BaP [C2/m]
functional: r2SCAN+rVV10
Bader partial charge averaged over Ba sites: 1.26 e
Bader partial charge averaged over P sites: -1.26 e

CdO₃V [Pnma]
functional: r2SCAN+U
Bader partial charge averaged over Cd sites: 1.36 e
Bader partial charge averaged over V sites: 2.13 e
Bader partial charge averaged over O sites: -1.16 e

IrPdScZr [F4̄3m]
functional: r2SCAN
Bader partial charge averaged over Sc sites: 1.62 e
Bader partial charge averaged over Zr sites: 1.68 e
Bader partial charge averaged over Ir sites: -2.10 e
Bader partial charge averaged over Pd sites: -1.19 e

Ag2GeTe3 [Cmc21]
functional: r2SCAN+rVV10
Bader partial charge averaged over Ag sites: 0.14 e
Bader partial charge averaged over Ge sites: 0.45 e
Bader partial charge averaged over Te sites: -0.24 e

Al₂Lu₃ [P4₂/mnm]
functional: r2SCAN
Bader partial charge averaged over Lu sites: 1.05 e
Bader partial charge averaged over Al sites: -1.57 e

IrRhSc₄ [C2/c]
functional: r2SCAN
Bader partial charge averaged over Sc sites: 1.39 e
Bader partial charge averaged over Rh sites: -2.27 e
Bader partial charge averaged over Ir sites: -3.27 e

C₁₁H₉ClN₂O₄ [P1̄]
functional: r2SCAN+rVV10
Bader partial charge averaged over C sites: 0.12 e
Bader partial charge averaged over H sites: 0.09 e
Bader partial charge averaged over O sites: -0.55 e
Bader partial charge averaged over N sites: 0.17 e
Bader partial charge averaged over Cl sites: -0.23 e

C₁₂H₁₉BO₃ [P1̄]
functional: r2SCAN+rVV10
Bader partial charge averaged over C sites: 0.02 e
Bader partial charge averaged over H sites: 0.08 e
Bader partial charge averaged over B sites: 2.30 e
Bader partial charge averaged over O sites: -1.35 e

Ba₂NiSi₃ [P6̄2m]
functional: r2SCAN
Bader partial charge averaged over Ba sites: 1.22 e
Bader partial charge averaged over Ni sites: -0.50 e
Bader partial charge averaged over Si sites: -0.65 e

As₂Cs₂Li₃Na [Pm]
functional: r2SCAN+rVV10
Bader partial charge averaged over Cs sites: 0.65 e
Bader partial charge averaged over Na sites: 0.76 e
Bader partial charge averaged over Li sites: 0.85 e
Bader partial charge averaged over As sites: -2.31 e

CuGa₂Pd₈ [Immm]
functional: r2SCAN
Bader partial charge averaged over Pd sites: -0.21 e
Bader partial charge averaged over Cu sites: 0.27 e
Bader partial charge averaged over Ga sites: 0.70 e

RbC6HO4Cl2·2H2O [P21/c]
functional: r2SCAN+rVV10
Bader partial charge averaged over Rb sites: 0.90 e
Bader partial charge averaged over H sites: 0.64 e
Bader partial charge averaged over C sites: 0.62 e
Bader partial charge averaged over O sites: -1.22 e
Bader partial charge averaged over Cl sites: -0.24 e

Ba₇Br₂H₁₂ [P6̄]
functional: r2SCAN
Bader partial charge averaged over Ba sites: 1.45 e
Bader partial charge averaged over H sites: -0.71 e
Bader partial charge averaged over Br sites: -0.80 e

Br₆CuHgRb₂ [P2₁/c]
functional: r2SCAN+U+rVV10
Bader partial charge averaged over Rb sites: 0.87 e
Bader partial charge averaged over Cu sites: 0.79 e
Bader partial charge averaged over Hg sites: 0.71 e
Bader partial charge averaged over Br sites: -0.54 e

Sc3Rh7As4 [C2/m]
functional: r2SCAN
Bader partial charge averaged over Sc sites: 1.64 e
Bader partial charge averaged over Rh sites: -0.51 e
Bader partial charge averaged over As sites: -0.34 e

AuGe₃Ni₄Y₂ [P4̄m2]
functional: r2SCAN
Bader partial charge averaged over Y sites: 1.79 e
Bader partial charge averaged over Ni sites: -0.41 e
Bader partial charge averaged over Au sites: -0.86 e
Bader partial charge averaged over Ge sites: -0.36 e

AlFeU [Amm2]
functional: r2SCAN
Bader partial charge averaged over U sites: 0.85 e
Bader partial charge averaged over Fe sites: -1.59 e
Bader partial charge averaged over Al sites: 0.74 e

ErGa₄Ni [Cmcm]
functional: r2SCAN
Bader partial charge averaged over Er sites: 1.54 e
Bader partial charge averaged over Ni sites: -0.77 e
Bader partial charge averaged over Ga sites: -0.19 e

Al₃BaCa₂Ga₂ [P6₃/mmc]
functional: r2SCAN
Bader partial charge averaged over Ba sites: 1.15 e
Bader partial charge averaged over Ca sites: 1.31 e
Bader partial charge averaged over Ga sites: -1.76 e
Bader partial charge averaged over Al sites: -0.08 e

Bi₄MgTe₇ [P3̄m1]
functional: r2SCAN+rVV10
Bader partial charge averaged over Bi sites: 0.79 e
Bader partial charge averaged over Mg sites: 1.62 e
Bader partial charge averaged over Te sites: -0.68 e

InNiS₃Ti [P2₁/m]
functional: r2SCAN
Bader partial charge averaged over Ni sites: 0.39 e
Bader partial charge averaged over In sites: 0.81 e
Bader partial charge averaged over Ti sites: 1.77 e
Bader partial charge averaged over S sites: -0.99 e

Ca₂LaSe₃ [Immm]
functional: r2SCAN+rVV10
Bader partial charge averaged over Ca sites: 1.45 e
Bader partial charge averaged over La sites: 1.64 e
Bader partial charge averaged over Se sites: -1.52 e

PtS₂Y₄ [Cmcm]
functional: r2SCAN
Bader partial charge averaged over Y sites: 1.58 e
Bader partial charge averaged over Pt sites: -2.91 e
Bader partial charge averaged over S sites: -1.70 e

BaCa3Au2 [C2/m]
functional: r2SCAN
Bader partial charge averaged over Ba sites: 1.13 e
Bader partial charge averaged over Ca sites: 1.12 e
Bader partial charge averaged over Au sites: -2.24 e

Al₃O₈Pb₂Sm [Pn3̄m]
functional: r2SCAN
Bader partial charge averaged over Pb sites: 1.35 e
Bader partial charge averaged over Sm sites: 2.25 e
Bader partial charge averaged over Al sites: 2.57 e
Bader partial charge averaged over O sites: -1.58 e

HfTiGe [P-62m]
functional: r2SCAN
Bader partial charge averaged over Hf sites: 1.11 e
Bader partial charge averaged over Ti sites: 0.98 e
Bader partial charge averaged over Ge sites: -2.09 e

Ag₂O₃Si [P2₁2₁2₁]
functional: r2SCAN
Bader partial charge averaged over Ag sites: 0.63 e
Bader partial charge averaged over Si sites: 3.31 e
Bader partial charge averaged over O sites: -1.53 e

CaTiRh [P4/nmm]
functional: r2SCAN
Bader partial charge averaged over Ca sites: 1.31 e
Bader partial charge averaged over Ti sites: 1.21 e
Bader partial charge averaged over Rh sites: -2.52 e

AuBa₃Ir [P2₁/m]
functional: r2SCAN
Bader partial charge averaged over Ba sites: 1.01 e
Bader partial charge averaged over Ir sites: -1.29 e
Bader partial charge averaged over Au sites: -1.74 e

CeLiS₄Zr [Imma]
functional: r2SCAN
Bader partial charge averaged over Li sites: 0.91 e
Bader partial charge averaged over Ce sites: 1.90 e
Bader partial charge averaged over Zr sites: 2.21 e
Bader partial charge averaged over S sites: -1.25 e

AgAu₂RhSr₈ [P2/m]
functional: r2SCAN
Bader partial charge averaged over Sr sites: 1.13 e
Bader partial charge averaged over Rh sites: -2.76 e
Bader partial charge averaged over Ag sites: -1.93 e
Bader partial charge averaged over Au sites: -2.18 e

F₁₂In₂Sr₃ [P4/mbm]
functional: r2SCAN
Bader partial charge averaged over Sr sites: 1.76 e
Bader partial charge averaged over In sites: 2.19 e
Bader partial charge averaged over F sites: -0.80 e